Simulation summary

(110) surface of silicon with every outermost atom terminated by a single hydrogen atom, etch step (*Si)(*SiH)2SiH + HF(g) → (*Si)(*SiH)2SiF + H2(g) (HF replacing H), supercell cross-section 1.25 nm² by RPBE//r²SCAN+rVV10 (remark: r2SCAN+rVV10 missed its lab check on barriers) => activation barrier (from the adsorbed state) 1.46 eV, transition-state energy (relative to the separated reactants) 1.45 eV, reverse barrier (from the adsorbed products) 2.28 eV
hydroxylated (101) surface of α-cristobalite SiO2, 4.9 OH nm⁻², all single silanols, reaction O-Zr(NMe2)3* + H2O → O-Zr(NMe2)2(OH)* + HNMe2 (co-reactant's ligand exchange; following O-H* + Zr(NMe2)4 → O-Zr(NMe2)3* + HNMe2; the grafted Zr is bonded to one O and one OH of the surface), periodic surface cell, 1.63 nm² by RPBE//r²SCAN+rVV10 (remark: r2SCAN+rVV10 missed its lab check on barriers; a barrierless path may exist; a lower path may exist; other bonds change too; the starting surface has a lower form) => activation barrier (from the start of the path) 0.15 eV, transition-state energy (relative to the separated reactants) -0.33 eV, reverse barrier (from the adsorbed products) 0.58 eV